Simulation summary

Calculations on C₇H₄I₂Se (P2₁/m) with HSE06+D3(BJ) yield a formation energy from the elements of 0.2 eV per atom.
Calculations on Ta₂MnNi (P4/mmm) with PET-OMat-S (machine-learned potential) yield a formation energy from the elements of -0.2 eV per atom.
With DFT-r2SCAN, we obtain for Mg₃PtAg₂ (P4/mmm) a formation energy from the elements of -0.5 eV per atom.
Calculations on CSi5 (C222) with mBEEF yield a formation energy from the elements of 0.2 eV per atom.
Calculations on Pt₅Li₄ (I4/mmm) with PET-OMat-S (machine-learned potential) yield a formation energy from the elements of -0.5 eV per atom.
Calculations on Pt₈Li (I4/mmm) with DFT-HSE06 yield a formation energy from the elements of -0.2 eV per atom.
Calculations on Ti₂CoNiGe₂ (Pmc2₁) with DFT-HSE06 yield a formation energy from the elements of -0.6 eV per atom.
With DFT-PBEsol, we obtain for CsMnCoCl₆ (P312) a formation energy from the elements of -1.1 eV per atom.
With DFT-HSE06, we obtain for La₃Cu₇Pd₂ (R3̄m) a formation energy from the elements of -0.3 eV per atom.
Calculations on AlC4O2F2 (P-1) with SOGGA (remark: doubtful: it includes the strain energy of another functional's geometry) yield a formation energy from the elements of -0.9 eV per atom.
Calculations on Ca₃NbFe₂S₉ (P3̄m1) with PET-OMat-S (machine-learned potential) yield a formation energy from the elements of -0.8 eV per atom.
With DFT-PBEsol, we obtain for SrCaV₂O₇ (C2) a formation energy from the elements of -2.8 eV per atom.
With r2SCAN+D3(BJ), we obtain for In₃AlN₃P (P3m1) (remark: doubtful: it includes the strain energy of another functional's geometry) a formation energy from the elements of -0.3 eV per atom.
With DFT (LDA), we obtain for Ca₂In₃MnS₈ (R3̄m) (remark: doubtful) a formation energy from the elements of -1.0 eV per atom.
With optB88-vdW, we obtain for C₂₂H₂₅Br₂NO₂S₂Ge (P1̄) (remark: doubtful: it includes the strain energy of another functional's geometry) a formation energy from the elements of -0.1 eV per atom.
Calculations on Cs3InF4 (R3m) with DFT-PBEsol yield a formation energy from the elements of -2.4 eV per atom.
Calculations on LaY₂Co₂B₂P₃ (I4/mmm) with PET-OMat-S (machine-learned potential) yield a formation energy from the elements of -0.8 eV per atom.
With r2SCAN+rVV10, we obtain for PdAgSn₆ (R3̄) (remark: doubtful: it includes the strain energy of another functional's geometry) a formation energy from the elements of 0.0 eV per atom.
With DFT-r2SCAN, we obtain for Ti₂MnPd₂CoAl₂ (P4̄m2) (remark: doubtful: it includes the strain energy of another functional's geometry) a formation energy from the elements of -0.6 eV per atom.
Calculations on C₅H₅NSe₃ (P1̄) with DFT (LDA) (remark: doubtful: it includes the strain energy of another functional's geometry) yield a formation energy from the elements of 0.2 eV per atom.
Calculations on CoNi₅Si₆ (Pmm2) with DFT (LDA) yield a formation energy from the elements of -0.6 eV per atom.
With MACE-MPA-0 (machine-learned potential), we obtain for La₂Sn₂Ge (Cmcm) a formation energy from the elements of -0.7 eV per atom.
Calculations on Mn2SbN (P-6m2) with SevenNet-0 (machine-learned potential) (remark: not the ground state) yield a formation energy from the elements of 0.1 eV per atom.
Calculations on Zr3S2Te2Se2 (P1) (P1 order with 40% unlike pairs) with DFT (LDA) (remark: doubtful: it includes the strain energy of another functional's geometry) yield a formation energy from the elements of -1.3 eV per atom.
Calculations on Mo₂WSi₃C₆ (P3m1) with DFT-r2SCAN yield a formation energy from the elements of 0.1 eV per atom.
Calculations on Hf₃Fe (Pnma) with LAK (remark: doubtful: it includes the strain energy of another functional's geometry) yield a formation energy from the elements of 0.2 eV per atom.
Calculations on CdGe₄Se₅ (I4/mmm) with DFT-r2SCAN yield a formation energy from the elements of -0.2 eV per atom.
With rVV10, we obtain for C₁₈H₁₄N₂O₂Se₂ (P2₁/c) a formation energy from the elements of -0.1 eV per atom.
Calculations on ZrPtSe₂Te₂ (Cm) with PET-OMat-S (machine-learned potential) (remark: doubtful: it includes the strain energy of another functional's geometry) yield a formation energy from the elements of -0.7 eV per atom.
Calculations on FeIrNiGa (F4̄3m) with optB88-vdW (remark: doubtful: it includes the strain energy of another functional's geometry) yield a formation energy from the elements of -0.2 eV per atom.
Calculations on BaPdAgGa (R3m) with optPBE-vdW yield a formation energy from the elements of -0.5 eV per atom.
With DFT (LDA), we obtain for Ba₂ZnO₃ (P3̄m1) a formation energy from the elements of -2.4 eV per atom.